Computed values

[r2SCAN] corundum-type Ta2Mg4O9 (space group P-3c1): shear modulus = 86 GPa, elastic modulus = 219 GPa
[r2SCAN] cubic Ir6Sr4O19 (space group I23): shear modulus = 37 GPa, elastic modulus = 100 GPa
[r2SCAN] tetragonal TaMgTl3K8O3F12 (space group I4mm): shear modulus = 19 GPa, elastic modulus = 51 GPa
[r²SCAN+U] barite-type barium chromate: shear modulus = 13 GPa, elastic modulus = 36 GPa
[r2SCAN] tetragonal Al2Ga2MnRe3Si4 (space group P4mm): shear modulus = 163 GPa, elastic modulus = 389 GPa
[r²SCAN+rVV10] monoclinic Ga3AsS3 (space group Cc): shear modulus = 30 GPa, elastic modulus = 73 GPa
[r²SCAN+U] monoclinic Mo3Ni2Li2O12 (space group C2/c): shear modulus = 22 GPa, elastic modulus = 60 GPa
[r2SCAN] trigonal Cd2Hf3B4 (space group P-3m1): shear modulus = 77 GPa, elastic modulus = 196 GPa
[r²SCAN+rVV10] orthorhombic Bi2BaTe4 (space group Pnma): shear modulus = 17 GPa, elastic modulus = 45 GPa
[r2SCAN] Mg4Ag11Be (space group Cmcm): shear modulus = 28 GPa, elastic modulus = 77 GPa
[r²SCAN+rVV10] orthorhombic Sr2SnO4 (strontium orthostannate) (space group Pbam): shear modulus = 59 GPa, elastic modulus = 151 GPa
[r2SCAN] NbMoNi3Si (space group P63mc): shear modulus = 126 GPa, elastic modulus = 321 GPa
[r²SCAN+U+rVV10] rhombohedral V2TiLiF15 (space group R3c): shear modulus = 15 GPa, elastic modulus = 36 GPa
[r²SCAN+rVV10] trigonal Bi8Pd7 (space group P-3m1): shear modulus = 26 GPa, elastic modulus = 72 GPa
[r2SCAN] tetragonal Pt2NiTi (space group P4/mmm): shear modulus = 121 GPa, elastic modulus = 311 GPa
[r2SCAN] triclinic Sc10C3O8 (space group P-1): shear modulus = 122 GPa, elastic modulus = 295 GPa